First-principles data

[r2SCAN] amorphous 1:1:2 indium-gallium-zinc oxide, O atom (bonded to 1 Ga and 3 Zn; 3.84 Å from the defect) at an O vacancy (charge +2; the missing O was bonded to 4 Zn; nearest metals Zn at 1.9 Å, Zn at 2.2 Å, Zn at 2.4 Å, Zn at 2.7 Å and Zn at 2.9 Å) (remark: not checked against measurements; a learned potential made the glass; without the cell's charged background, about 0.2 eV higher per unit of positive charge; with the core hole its sign may differ): O 1s XPS binding energy shift (initial-state approximation) referenced to the mean of all O sites in the defect-free film = 0.29 eV, O 1s BE shift (initial state only, same atom, defective minus pristine) = -0.11 eV
[r2SCAN] hexagonal La2O3 (P-3m1), aluminum–vacancy complex (Al_{La}–V_{La}), charge -3, C1 but nearly Cs symmetry, local vibrational mode: the 2nd highest of 4: normalized kinetic energy distribution (KED) weight in the mode for a neighboring O atom 1.79 Å away from the defect's Al = 0.40, normalized kinetic energy distribution (KED) weight in the mode for a neighboring O atom 1.78 Å away from the defect's Al = 0.35, mode kinetic energy fraction on the defect Al = 0.10, normalized kinetic energy distribution (KED) weight in the mode for a neighboring O atom 1.81 Å away from the defect's Al = 0.07, normalized kinetic energy distribution (KED) weight in the mode for a neighboring O atom 1.82 Å away from the defect's Al = 0.05
[HSE06] V_Si near the interface of Al2O3 on the 4H polytype of SiC, (0001) face, in 4H-SiC at 0.8 Å from interface 1, the Si-face (0001) side contacting Al2O3, (3C, 1O)-coordinated site (remark: one site in one model; the defect moves or rebonds away from this site): net spin magnetic moment in charge state +1 = 1 μB, minimum O-C distance across the vacancy (q = +1) = 1.28 Å, peak single-atom spin from Hirshfeld population analysis, on Si, in the +1 charge state = 0.39 μB
[rev-vdW-DF2] CH2CCHCCH2* on Al/Cu-terminated η2-CuAl(001), Miller indices in the b < c < a setting: minimum bond length from adsorbed-species carbon to surface aluminum = 2.00 Å, longest C–C bond in the adsorbed species = 1.44 Å
[r2SCAN] amorphous 3:1:1 indium-gallium-zinc oxide, O atom (bonded to 4 In; 2.73 Å from the defect) at interstitial H (charge +1; as a hydroxyl; nearest metals Ga at 2.4 Å, In at 2.6 Å, In at 2.7 Å, Zn at 2.8 Å and In at 3.0 Å) (remark: such values missed their lab check; a learned potential made the glass; the sign means little, as η is near 1): C_Q (e²qQ/h) of ¹⁷O = 2.08 MHz, EFG tensor asymmetry = 0.99
[PBEsol on HSE06 geometries] ZrSiO4 (I4_1/amd), fluorine–nitrogen complex (F_{O}–N_{O}), charge -1, spin 1/2, about Cs symmetry, nucleus: O with 1 Si at 1.62 Å and 2 Zr at 2.14 to 2.27 Å, 2.27 Å from the atom with the most spin (remark: this charge is never the stable one): ¹⁷O Fermi contact term = 1.71 MHz, ¹⁷O anisotropic hfi parameter (A∥ − a)/2 = -0.13 MHz, ¹⁷O quadrupolar coupling constant CQ = -2.69 MHz, spin density integrated over the atom's Voronoi cell = 0.005 electrons
[RPBE ΔSCF on r2SCAN+rVV10 geometries] Ru(0001), with a quarter layer of O in hcp hollows (2×2), C atom (bonded to 3 H and C; one of 2 alike) of intact adsorbed Hf(MeCp)2Me(OMe), coverage 0.57 per nm² (remark: not checked against measurements; at best metastable, as a reacted form is lower): core-level C 1s binding-energy shift (relative to C bonded to 3 H and C in gaseous Hf(MeCp)2Me(OMe), after adding the adsorbate-free surface's work function) = -0.95 eV
[DD-PBE0 on HSE06 geometries] ordered Hf0.5Zr0.5O2 (Pc), tungsten–hydrogen complex (W_{Hf}–H_{i}), polar orthorhombic phase, Hf and Zr in alternate (001) planes, charge -2, spin 1/2, about C1 symmetry, nucleus: Zr with 7 O at 2.05 to 2.22 Å, 3.44 Å from the atom with the most spin (remark: hardly checked against measurements for such a metal; the isotropic part lacks core polarization): anisotropic component (A∥ − A_iso)/2 of the ⁹¹Zr hyperfine tensor = -0.56 MHz
[r2SCAN+rVV10] 2D ZrOI2 (monolayer, NbOI2 prototype), structure relaxed starting from a polar configuration (remark: this method missed its lab check; it has no polar well): metal-site polar displacement along the M–O chains = 0.000 Å
[DD-PBE0 on HSE06 geometries] Si, bismuth–selenium complex (Bi_{Si}–Se_{Si}), charge 0, spin 1/2, about C3v symmetry, nucleus: Si with 3 Si at 2.33 to 2.34 Å and 1 Se at 2.44 Å, with the most spin, mean of 3 alike (remark: probably depends on the cell's size): spin density integrated over the atom's Voronoi cell = 0.099 electrons
[HISS] interstitial H near the interface of HfSiO4 on Si(001), 0.2 Å into the amorphous HfSiO4 from interface 2, the lower (001) face of Si against HfSiO4, bonded to 2 Si at charge +1, bonded to 1 Si at charge -1 (remark: one site in one model; the same calculation in HSE06 missed its lab check): effective U for charge state 0 = 0.46 eV
[ωB97X-D3(BJ)] transition state of the gas-phase oxidative addition WCp2 + HF → WHCp2F, S = 1 pathway: length of the breaking F–H bond = 1.49 Å, MBO of the breaking F–H bond = 0.21, length of the developing tungsten–fluorine bond = 2.65 Å, Mayer bond order of the forming W-F bond = 0.31, length of the developing tungsten–hydrogen bond = 1.73 Å, Mayer bond order of the forming W-H bond = 0.64
[PW6B95-D3(BJ)//ωB97X-D3(BJ)] oxidative addition of Si2H6 to Ir(hfac)(CO)2 in the gas phase, giving Ir(SiH3)2(hfac)(CO)2, hfac: hexafluoroacetylacetonate (remark: the same calculation in ωB97M-V missed its lab check on transition metals' reaction enthalpies): ΔH_rxn at 298 K = -62.3 kJ mol⁻¹
[r2SCAN] amorphous indium zinc oxide with an atomic In:Zn ratio of 1:3, O atom (bonded to 2 In and 2 Zn; 1.93 Å from the defect) at interstitial H (charge -1; as a hydroxyl; nearest metals Zn at 2.5 Å, Zn at 2.6 Å, Zn at 2.7 Å, Zn at 2.7 Å and Zn at 2.8 Å) (remark: not checked against measurements; a learned potential made the glass; it may ionize in a larger cell; metals trap two of the electrons, and in HSE06 such forms are almost never as stable as charge +1; includes a lasting rearrangement of the glass; without the cell's charged background, about 0.2 eV higher per unit of positive charge; with the core hole its sign may differ): O 1s XPS binding energy shift (initial-state approximation) referenced to the mean of all O sites in the defect-free film = 0.08 eV, O 1s BE shift (initial state only, same atom, defective minus pristine) = 0.24 eV
[HSE06] low quartz (SiO2), bismuth-on-silicon substitution, charge 0, spin 1/2, about C1 symmetry, nucleus: O with 1 Si at 1.62 Å and 1 Bi at 2.11 Å, with the most spin (remark: the sign means little, as η is near 1): ¹⁷O quadrupolar coupling constant CQ = -5.73 MHz, asymmetry parameter of the electric-field-gradient (EFG) tensor = 0.96
[r2SCAN+rVV10] La/Nb co-substituted Pca2₁ ZrO2 (La on 6.25% of cation sites, Nb on 6.25% of cation sites), epitaxially strained to the (001) plane of the polar phase at 0% biaxial strain, in its own lowest-energy orientation, single Zr28La2Nb2O64 SQS (remark: not checked against measurements): relative energy with respect to the ferroelectric Pca2_1 film = 0.0 meV per formula unit
[PBEsol (partly with r2SCAN force constants) + T-matrix and Boltzmann transport] 3C-SiC (F-43m), Li on C's site, charge +1, 2 unpaired electrons, Li relaxed off the site, like an interstitial beside a vacancy, no free-carrier scattering (remark: the same calculation in r2SCAN missed its lab check on dopants that give free carriers; the defect's scattering is probably a little low; leaves out scattering by the defect's spin or reorientation; may not be converged in the phonon mesh; from a small supercell, whose images affect the defect strongly; rough, as an atom is too loosely held to be harmonic; sensitive to a small gap between the defect's levels): lattice thermal conductivity κL (300 K, 1e17 defects/cm³) = 469 W/(m·K), κ_lat(300 K) at a defect concentration of 1×10¹⁸ cm⁻³ = 416 W/(m·K), phonon contribution to the thermal conductivity at 300 K with 1 × 10¹⁹ defects per cm³ = 254 W/(m·K), kph (300 K, defect conc. 1e20 cm⁻³) = 77.9 W/(m·K)
[r2SCAN] beta-Si3N4, carbon-on-silicon substitution, net spin moment: 1 μB for charge +1, 0 μB for charge 0 (remark: one vibration describes it poorly; one charge would lose its carrier to a band; from an extrapolated curve; such values missed their lab check): Huang–Rhys factor in charge state +1, starting from the geometry of charge state 0 = 23
[harmonic transition-state theory on r2SCAN+rVV10//rev-vdW-DF2] reaction NiCp(NO)* → Ni(NO)* + (Cp)* on Si-terminated NiSi2(111) precovered with 2.6 N(CH3)2 per nm², surface cell area 1.15 nm² (remark: the same calculation in rev-vdW-DF2 missed its lab check on clean surfaces' barriers; may be too fast, as any rise to the separated fragments isn't counted): 200 °C forward rate constant, log10(k/s⁻¹) = 8.0, 300 °C forward rate constant, log10(k/s⁻¹) = 8.8, 400 °C forward rate constant, log10(k/s⁻¹) = 9.4, log10 of the reactive uptake coefficient at 300 °C, excluding site blocking by the layer = 0.0
[r2SCAN with a full core hole] amorphous 2:1:3 indium-gallium-zinc oxide, O atom (neighbours Zn at 2.01 Å (which has 4 O), Zn at 2.04 Å (5 O), In at 2.12 Å (5 O), In at 2.15 Å (5 O); 2.12 Å from the defect) at an O vacancy (charge +2; the missing O was bonded to 1 In, 1 Ga and 2 Zn; nearest metals Zn at 1.8 Å, In at 2.1 Å, Zn at 2.5 Å, Ga at 2.7 Å and Zn at 3.1 Å), broadening of 1 eV, energy axis shifted so the ZnO peak matches experiment (remark: such values missed their lab check; a learned potential made the glass; includes a lasting rearrangement of the glass): O K-edge XAS peak position (5th of 5 peaks) = 545.9 eV
[r2SCAN] an N vacancy with added 2 H near the interface of Si3N4 on the polar faces of GaN, 1.4 Å into the amorphous Si3N4 from interface 2, the N face, (000-1), of GaN against Si3N4 (remark: one site in one model; shallow levels aren't counted; the passivant doesn't stay bonded at the defect): stable charge state q at EF = EV (GaN) = 3 e, stable defect charge state at EF = EC of GaN = 1 e
[r2SCAN on HSE06 geometries] monoclinic ZrO2, niobium–fluorine complex (Nb_{Zr}–F_{i}), charge -2, spin 1, about C1 symmetry, nucleus: O with 3 Zr at 2.14 to 2.22 Å and 1 Nb at 2.22 Å, 2.22 Å from the atom with the most spin (remark: in a test radical the isotropic part was over 25% off the all-electron value): ¹⁷O Fermi contact term = -1.27 MHz, ¹⁷O anisotropic hfi parameter (A∥ − a)/2 = 1.34 MHz
[ωB97M-V/SMD//B3LYP-D4] Si–Si oxidation by ClO⁻(aq) in silicon modeled as the SiH(SiH3)(OH)-SiH3 cluster, alternative path (not the lowest found) via multi-step oxidation, 3 extra explicit waters, 1 M etchant (remark: this method missed its lab check; only the oxidant's O transfer was searched, and its Cl transfer may be much faster): Gibbs energy of activation at 25 °C taken as the largest increase from the reactants or any preceding minimum = 43.6 kJ mol⁻¹
[rev-vdW-DF2] GaN(10-10), with one NH2 on each top Ga and one H on each top N, band of the symmetric Si-C stretch of CH3 bonded to Si (one mode per cell) at the reacting site after the step N-H* + SiMe3(NMe2) → N-SiMe3* + HNMe2, 1.0 nm² cell (remark: not checked against measurements; the product may have lower forms): IR intensity per cell with the field normal to the surface = 0.0 km/mol
[HSE06] GaAs, sulfur–vacancy complex (S_{As}–V_{Ga}), net spin moment: 2 μB for charge 0, 1 μB for charge -1 (remark: the spin is unsure; such energies were too low in their lab check): classical (Franck-Condon) emission energy for radiative electron capture at charge 0 = 0.98 eV, vertical absorption energy for exciting a valence band electron to the defect at charge 0 = 0.37 eV
[r2SCAN on r2SCAN+rVV10 geometries] Al2SiO5 glass, one Kr atom (remark: not checked against measurements; a learned potential made the glass; in some cells one of the path's saddles is unconfirmed, so the barrier may be too low): median percolation barrier for permeation through 5 glass cells, each measured from the free gas = 3.91 eV
[LAK + Landauer transport] Ta at the Σ13 (431)[-111] symmetric tilt grain boundary in fcc Cu, substituting for Cu, 3.07 solute atoms per nm² (remark: the same calculation in r2SCAN missed its lab check on pure metals' clean boundaries; may not be converged): additional specific resistance due to the solute = 0.491 fΩ m², RA = 0.638 fΩ m², average reflection probability R = 42.4 %, specific Landauer conductance (per unit area) = 0.6643 ×10¹⁵ S/m²
[r2SCAN on HSE06 geometries] polar orthorhombic HfO2 (Pca2_1), titanium–oxygen complex (Ti_{Hf}–O_{i}), charge +1, spin 1/2, about C1 symmetry, nucleus: Hf with 7 O at 2.03 to 2.25 Å, 4.61 Å from the atom with the most spin (remark: this charge is never the stable one; the electron may be partly the host's own): spin density integrated over the atom's Voronoi cell = 0.001 electrons
[rev-vdW-DF2//r2SCAN+rVV10] 5-fold site of α-AlF3(01-12), reaction Al(dmae)2* + F* → Al vacancy + AlF(dmae)2(g) (dmae = 2-dimethylaminoethoxide) at a top Al atom (originally bonded to 5 F), 1.92 nm² surface cell (remark: not checked against measurements; a state may be metastable): ΔE_des of the etch product = 4.94 eV
[optB88-vdW//rev-vdW-DF2] Si2Cl6 on the Si-terminated CoSi2(111) surface with a precoverage of 3.4 Cp per nm², surface cell area 1.49 nm² (remark: the same calculation in rev-vdW-DF2 missed its lab check on clean surfaces; the search may have missed a lower arrangement of the layer): binding energy to the surface (negative if bound) = -0.78 eV
[r2SCAN] amorphous 1:3:6 indium-gallium-zinc oxide, O atom (neighbours Ga at 1.83 Å (which has 4 O), Ga at 1.89 Å (4 O), In at 2.25 Å (6 O)), non-defective cell, melt-quench realization 5 (remark: not checked against measurements; a learned potential made the glass): O 1s XPS binding energy shift (initial-state approximation) referenced to the mean of all O sites in the defect-free film = 0.23 eV
[r2SCAN] amorphous In-Zn oxide (In:Zn = 2:1), O atom (bonded to 3 In and 1 Zn; 3.08 Å from the defect) at an O vacancy holding two H (charge +2; as one H on metal and a hydroxyl; the missing O was bonded to 1 In and 2 Zn; nearest metals Zn at 1.7 Å, In at 2.1 Å, Zn at 2.5 Å, In at 3.4 Å and In at 3.5 Å) (remark: such values missed their lab check; a learned potential made the glass; the sign means little, as η is near 1): C_Q (e²qQ/h) of ¹⁷O = 2.74 MHz, EFG tensor asymmetry = 0.90